DFT results

At the B2GP-PLYP-D3(BJ)//ωB97X-D3(BJ) level, gaseous Ni(NMe2) (name: (dimethylamido)nickel) (remark: not checked against measurements; spin-contaminated; an electronic state is unsure) shows a vertical electron affinity of 0.87 eV.